DFT results

## cubic dimanganese arsenide (F-43m), (110) surface, 9.7 Å thick layer
DFT (PBEsol) results
remark: doubtful
net magnetic moment: 0.31 μB per atom

## rhombohedral Zr3C2 (R-3m), (11-20) surface, 8.3 Å thick layer
r2SCAN+SOC results
surface energy: 2.63 J/m²

## monoclinic LaAu6 (C2/c), (010) surface, 7.8 Å thick layer
DFT (PBEsol) results
surface energy: 1.07 J/m²

## Ca5Se4Te (I4/m), (001) surface, 9.0 Å film
PET-MAD-S 1.6 (machine-learned potential) results
surface energy: 0.40 J/m²

## Hf4S4SeTe3 (P3m1), O substituting for S (site 2 of 4), 1 in 12
rVV10 results
substitution energy: -2.07 eV

## ZrTi3Se8, neutral vacancy on the titanium sublattice (V_Ti) in a sheet, 36-atom supercell, referenced to the pure elements
r2SCAN meta-GGA results
remark: doubtful
formation energy: 6.45 eV

## trigonal Au3CuIn2Sn6 (P-3m1), (10-10) surface, 3.8 Å thick layer
DFT (PBEsol) results
density of states within about 0.2 eV of the Fermi level: 0.623 states/eV per atom

## YAgSn, (10-10) thin film, thickness: approx. 8 Å
HSE06 hybrid DFT results
density of states within about 0.2 eV of the Fermi level: 0.319 states/eV per atom

## orthorhombic SnGeTe2 (Fdd2), (100) surface, 10.8 Å thick layer
DFT-LDA results
ionization potential: 4.84 eV

## orthorhombic Ti5Te (Cmmm), (100) surface, 6.0 Å thick layer
HSE06 hybrid DFT results
density of states within about 0.2 eV of the Fermi level: 0.855 states/eV per atom

## monoclinic SrNa2SeS (C2/m)
r2SCAN meta-GGA results
volume: 26.1 Å³ per atom

## hexagonal Ti4GaC2S (P-6m2), (11-20) surface, 4.7 Å thick layer
DFT (PBEsol) results
work function: 3.82 eV

## TiMn2S6 (C2/m)
r2SCAN+rVV10 results
largest spin moment on one atom: 3.066 μB

## monoclinic Cd4S3Se (C2/m), (010) surface, 9.6 Å thick layer
DFT-LDA results
remark: doubtful: it includes the strain energy of another functional's geometry
surface energy: 0.82 J/m²

## orthorhombic Mn5Ga6 (Immm), (001) surface, 5.9 Å thick layer
PBEsol+DMFT results
largest lasting moment of a d shell in the paramagnet: 3.576 μB
largest instantaneous moment of a d shell: 3.702 μB

## orthorhombic Hf2ZrCrN4 (Pmmm)
r2SCAN meta-GGA results
density of states within about 0.4 eV of the Fermi level: 0.311 states/eV per atom
spin polarisation near the Fermi level: 9.86 %
shear modulus (Hill average): 162.5 GPa
Young's modulus (Hill average): 403.1 GPa
largest spin moment on one atom: 2.752 μB
Poisson's ratio (Hill average): 0.240

## monoclinic Fr2Ag2HfSe4 (C2), mercury incorporated on the silver sublattice (Hg_Ag) (site 1 of 2), 1 of 8 replaced
DFT (PBEsol) results
remark: doubtful: the moment doesn't fit the electron count, so bands are partly filled on this k-mesh
net spin moment of the cell: 0.502 μB
largest spin moment on one atom: 0.104 μB

## MgYAuAg, (110) thin film, thickness: approx. 7 Å
WC results
work function: 3.49 eV

## orthorhombic Pt5Ni (Cmmm), (010) surface, 11.6 Å thick layer
r2SCAN meta-GGA results
remark: doubtful
surface energy: 1.89 J/m²

## hexagonal LaNbSi3 (P63/mmc), (11-20) surface, 9.3 Å thick layer
HSE06 hybrid DFT results
work function: 4.27 eV

## monoclinic Sr2CaPbTe4 (P2/m), neutral vacancy on the tellurium sublattice (V_Te) (next to 1 Ca, 2 Pb and 3 Sr), 32-atom supercell, referenced to the pure elements
SevenNet-l3i5 (machine-learned potential) results
formation energy: 1.97 eV

## hexagonal SnSSe (P63mc)
r2SCAN+D3(BJ) results
lattice constant a: 3.742 Å
lattice constant c: 12.22 Å

## hexagonal La5Sn3O (P63/mcm), bismuth incorporated on the tin sublattice (Bi_Sn), 1 of 12 replaced
DFT (PBEsol) results
lattice constant a: 9.378 Å
lattice constant c: 6.596 Å
mean distance from the doped site to its 13 nearest neighbours: 3.597 Å
change in volume per atom: 0.103 %

## TaNb2W3 (P4/mmm), (110) surface, 9.1 Å film
r2SCAN+SOC results
surface energy: 2.94 J/m²